Computed values

YGaN2 [P3m1] by GGA-PBE → formation energy -0.80 eV/atom